wurtzite GaN (P63mc), interstitial Rh, charge +1, spin 1, about C3v symmetry, nucleus: N with 4 Ga at 1.92 to 2.13 Å and 1 Rh at 2.22 Å, 2.22 Å from the atom with the most spin, mean of 3 alike / HSE06 / p-projected spin magnetization within the atom's PAW sphere 0.035 electrons
α-quartz silica, Ga–As complex (Ga_Si–As_Si), charge -1, spin 1/2, about C1 symmetry, nucleus: O with 2 Si at 1.60 to 1.61 Å, 4.21 Å from the atom with the most spin / HSE06 (remark: this charge is never the stable one) / p-projected spin magnetization within the atom's PAW sphere 0.008 electrons